{"formula": "Sc3VNi12", "sg": "#123", "xc": "r²SCAN", "mean Bader charge (Sc) [e]": 1.50, "mean Bader charge (V) [e]": 1.15, "mean Bader charge (Ni) [e]": -0.47}
{"formula": "Sr3Mg3Ag2", "sg": "#62", "xc": "r²SCAN", "mean Bader charge (Sr) [e]": 1.24, "mean Bader charge (Mg) [e]": 0.40, "mean Bader charge (Ag) [e]": -2.45}
{"formula": "Sr2ZnAsP", "sg": "P21/m", "xc": "r2SCAN+rVV10", "mean Bader charge (Sr) [e]": 1.43, "mean Bader charge (Zn) [e]": 0.28, "mean Bader charge (As) [e]": -1.47, "mean Bader charge (P) [e]": -1.67}
{"formula": "Sr6Ge2NF", "sg": "#225", "xc": "r2SCAN+rVV10", "mean Bader charge (Sr) [e]": 1.31, "mean Bader charge (Ge) [e]": -2.47, "mean Bader charge (N) [e]": -2.00, "mean Bader charge (F) [e]": -0.92}
{"formula": "Cs6SF4", "sg": "#63", "xc": "r2SCAN+rVV10", "mean Bader charge (Cs) [e]": 0.84, "mean Bader charge (S) [e]": -1.47, "mean Bader charge (F) [e]": -0.89}
{"formula": "alpha-NaOH", "sg": "#63", "xc": "r2SCAN+rVV10", "mean Bader charge (Na) [e]": 0.87, "mean Bader charge (O) [e]": -1.37, "mean Bader charge (H) [e]": 0.50}
{"formula": "Ba6IrPd2Au", "sg": "#146", "xc": "r²SCAN", "mean Bader charge (Ba) [e]": 1.04, "mean Bader charge (Ir) [e]": -1.94, "mean Bader charge (Pd) [e]": -1.50, "mean Bader charge (Au) [e]": -1.31}
{"formula": "KRuIrO6", "sg": "#149", "xc": "r²SCAN", "mean Bader charge (K) [e]": 0.90, "mean Bader charge (Ru) [e]": 2.13, "mean Bader charge (Ir) [e]": 2.23, "mean Bader charge (O) [e]": -0.88}
{"formula": "ZnPdGaO4", "sg": "#12", "xc": "r²SCAN", "mean Bader charge (Zn) [e]": 1.34, "mean Bader charge (Pd) [e]": 1.25, "mean Bader charge (Ga) [e]": 1.98, "mean Bader charge (O) [e]": -1.14}
{"formula": "MnRhPt2", "sg": "#123", "xc": "r²SCAN", "mean Bader charge (Mn) [e]": 1.07, "mean Bader charge (Rh) [e]": -0.08, "mean Bader charge (Pt) [e]": -0.49}
{"formula": "Pa3Be2Si4", "sg": "#12", "xc": "r²SCAN", "mean Bader charge (Pa) [e]": 1.46, "mean Bader charge (Be) [e]": 1.10, "mean Bader charge (Si) [e]": -1.65}
{"formula": "BaIrIn", "sg": "#14", "xc": "r²SCAN", "mean Bader charge (Ba) [e]": 1.24, "mean Bader charge (Ir) [e]": -1.31, "mean Bader charge (In) [e]": 0.07}